Calculated properties

HSE06 hybrid DFT run on triclinic intermetallic Ag7Cu2 (001) surface (P-1), 12.0 Å thick layer (remark: doubtful: it includes the strain energy of another functional's geometry) finished: surface energy = 1.02 J/m2
r²SCAN+SOC run on cubic palladium telluride Pd13Te3 (Fd-3m), S_Te center (site 2 of 2), substituted fraction x = 1/6 (remark: doubtful: it includes the strain energy of another functional's geometry) finished: substitution energy = 0.76 eV
OFR2 run on monoclinic ordered Sn0.4375Ge0.125Si0.4375 (P2), Sn_Ge (q = 0) center, 32-atom simulation cell finished: density of states within about 0.4 eV of the Fermi level = 0.044 states/eV per atom
DFT (PBEsol) run on orthorhombic titanium palladium phosphide TiPdP (Pnma) finished: elastic Debye temperature = 437.0 K
r2SCAN meta-GGA run on trigonal Ce2 N2 Se1 (10-11) surface (P-3m1), 9.1 Å thick layer finished: ionization energy = 2.70 eV
HSE06+D3(BJ) run on Sb3AsS6 (P21/m), Bi substituting for S (site 3 of 6), 1 in 24 (remark: doubtful: it includes the strain energy of another functional's geometry) finished: substitution energy = 1.67 eV
SevenNet-0 (machine-learned potential) run on monoclinic intermetallic Mg8YAg4 (C2/m), Cd_Mg center (12-fold site), substituted fraction x = 1/16 finished: substitution energy = -0.11 eV
r²SCAN+rVV10 run on ZrTiTe2Se2 (P2/m) finished: calculated band gap = 0.00 eV
r2SCAN meta-GGA run on Cu4Zn4Al (I4/mmm), (100) surface, 7.8 Å film finished: surface energy = 1.41 J/m2
HSE06 hybrid DFT run on orthorhombic lead zirconate (PbZrO3) (Imma), Cu_Pb center, substituted fraction x = 1/8 finished: calculated widest gap near the Fermi level = 2.416 eV, calculated gap between filled and empty levels = 0.708 eV, net spin moment of the cell = 1 μB, largest spin moment on one atom = 0.769 μB
HSE06 hybrid DFT run on palladium nickel phosphide PdNi2P, slab model of the (010) surface, approximately 8 Å thick, indexed in the unit cell of the ordered structure finished: work function = 4.72 eV
r²SCAN+D3(BJ)-ATM+SOC run on tetragonal intermetallic HfNbPd (100) surface (P4/nmm), 8.5 Å thick layer finished: density of states within about 0.2 eV of the Fermi level = 0.776 states/eV per atom